We ran DFT (PBE) on an atomically thin sheet of GdLaBr6 (gadolinium lanthanum bromide) (at the lattice parameters of GdYBr6) and found that its VBM depth below vacuum is 7.56 eV. We ran DFT (PBEsol) on ordered Ba0.5Sr0.5RuO3 [P4/mmm] ((100)-plane biaxial strain: -1.5%) and found that its spin polarization near the Fermi level is 8.32 %, its strain energy is 6.620 meV/atom and its avg. in-plane stress (+ = tension) is -4.589 GPa. We ran DFT (PBEsol) on an atomically thin sheet of TiSSe (at the lattice parameters of SnSSe) and found that its VBM depth below vacuum is 5.98 eV. We ran DFT (PBEsol) on ZrTaAlC (zirconium tantalum aluminum carbide) [P6_3mc] and found that its electronic density of states near the Fermi level (within about 0.4 eV) is 0.333 states/eV per atom.